Calculated properties

Crystal & Space group & System & Theory & Remark & Result \\
\hline
trigonal Rh7Ir2 & P-31m, no. 162 & Fe_Ir, 1 out of 6 & r²SCAN & - & electronic density of states near the Fermi level (within about 0.4 eV) 1.201 states/eV per atom; degree of spin polarisation around EF 5.89 %; net spin magnetisation per cell 2.71 Bohr magnetons; largest on-site spin moment 3.293 Bohr magnetons \\
tetragonal Al4GaAs4Sb & I-4m2, no. 119 & - & GGA-PBEsol & - & formation enthalpy -0.32 eV per atom \\
monoclinic Co3Si2Ge2 & Cm, no. 8 & - & r²SCAN & - & electronic density of states near the Fermi level (within about 0.4 eV) 0.739 states/eV per atom \\
tetragonal PdPbBa2O4 & I4/mmm, no. 139 & - & WC & doubtful: the cell and its end members may not have kept one structure & mixing enthalpy with respect to I4/mmm Ba3PdO4 and I4/mmm Pb3PdO4 -81.31 meV/atom \\
(100) orthorhombic TlLu2F7 surface & Cmmm, no. 65 & 10.3 Å thick layer & HSE & - & CBM depth below vacuum 2.10 eV \\
Li8Rh4AlGa3 & P-43m & - & GGA-PBEsol & doubtful: two programs disagree under PBEsol & real part of the complex refractive index at 193 nm 1.123 \\
triclinic NbBiO4 & - & Au_Nb (site 1 of 2), 1 out of 4 & HSE & - & substitution energy E_sub 11.98 eV \\
orthorhombic Mo2TiZrW4S16 & Amm2, no. 38 & - & r2SCAN+rVV10 & - & mean atomic volume 18.7 Å³/atom \\
(110) tetragonal AgAuTa surface & P4/nmm, no. 129 & 6.0 Å thick layer & r²SCAN & - & surface energy γ 1.71 J/m^2 \\
Ni6CuAl5 & C2/m & Rh substituting for Ni (next to 7 Al, 1 Cu and 6 Ni), 1 in 12 & HSE & - & substitution energy E_sub -0.99 eV \\
orthorhombic Al5CoSc3 & Amm2, no. 38 & - & DFT-LDA & - & electronic density of states near the Fermi level (within about 0.4 eV) 0.558 states/eV per atom \\
(001) cubic HgPd surface & P213, no. 198 & 13.0 Å thick layer & r2SCAN+SOC & - & work function 4.53 eV \\